With RPBE-D3//r2SCAN+rVV10, we obtain for GaMe3 adsorbed on bare α-Al2O3(1-102) (coverage 0.82 per nm², intact) (remark: not checked against measurements) an energy of adsorption, negative when adsorption is favorable of -1.42 eV.
Calculations on Ir (fcc) sigma-3 (112)[1-10] symmetric tilt grain boundary containing Nb (one impurity atom per 0.72 nm²) with r2SCAN (remark: only its sign was checked against measurements) yield a Rice-Wang change in cleavage work per impurity atom (negative when embrittling), impurity at its minimum-energy site on either cleaved surface of -0.38 eV and an areal change in separation energy caused by the solute, for the most favorable site on either fracture surface of -0.08 J/m².
Calculations on wurtzite-type ZnS with calcium substituted on 41.7% of the cation sites (zero stress, one Zn28Ca20S48 special quasirandom structure (SQS), single-domain) with r2SCAN+rVV10 (remark: not checked against measurements) yield an e33 piezoelectric coefficient of 1.22 C m⁻², an e31 piezoelectric coefficient of -0.24 C m⁻², an e15 piezoelectric coefficient of -0.10 C m⁻² and a piezoelectric stress constant e31,f of a clamped thin film of -1.03 C m⁻².
With rev-vdW-DF2, we obtain for gaseous W(C9H14N2)(CO)5 (C9H14N2 has SMILES C=CCN1[C-]=[N+](CC=C)CC1) (from the crystal with space group P21/c, 4 formula units per primitive cell) a dipole moment of 8.68 D, a lowest harmonic vibrational frequency of 20 cm^-1 and a mean W–C bond distance of 2.075 Å.